Computed values

Task: estimate the PBEsol result for RuAl₂ in P3̄m1, #164.
Answer: a-axis length 2.862 Å, lattice constant c 6.232 Å, density 5.826 g/cm^3, mean distance to the closest neighbouring atom 2.536 Å and shortest interatomic distance 2.536 Å
Experiment gives RuAl2 (Fddd) a density of 6.206 g/cm³ (X-ray).

Q: What does r2SCAN give for Sb substituting for As (site 1 of 2) in Sn4As3 in R-3m (1 in 12)?
A: The a-axis length is 4.135 Å, the lattice constant c is 36.52 Å, the mean dopant-site bond length (CN = 6) is 3.016 Å and the relative variation of the volume per atom is 1.477 %.

Task: estimate the PBE result for an O-for-N substitution in Ta₂NbN₃ in P6̄, #174 (on 1 of 18 sublattice sites).
Answer: a-axis length 5.235 Å, lattice constant c 2.927 Å, mean dopant-site bond length (CN = 5) 2.189 Å and relative variation of the volume per atom 0.196 %

Q: What does PBEsol give for TiNbC₂ in R3̄m, #166?
A: The a-axis length is 3.096 Å, the lattice constant c is 15.13 Å, the density is 6.538 g/cm^3, the mean distance to the closest neighbouring atom is 2.179 Å and the shortest interatomic distance is 2.171 Å.

Task: estimate the r2SCAN+D3(BJ) result for Bi₂Sb₄Te₉ in P1, #1.
Answer: a-axis length 4.312 Å, lattice constant b 10.70 Å and lattice constant c 11.43 Å

Q: What does PBEsol give for Ge₅Si₁₁ in Pm, #6?
A: The a-axis length is 6.745 Å, the lattice constant b is 3.903 Å and the lattice constant c is 12.92 Å.

Task: estimate the rev-vdW-DF2 result for a Se-for-S substitution (next to 1 Hf and 2 Pt) in HfPtS₂Te₂ in Pm, #6 (on 1 of 8 sublattice sites).
Answer: a-axis length 6.202 Å, lattice constant b 3.767 Å, lattice constant c 6.223 Å, mean dopant-site bond length (CN = 3) 2.622 Å and relative variation of the volume per atom 0.926 %

Q: What does r2SCAN+D3(BJ) give for TaMo₃S₈ in Pmm2, #25?
A: The a-axis length is 3.213 Å, the lattice constant b is 12.21 Å and the lattice constant c is 5.569 Å.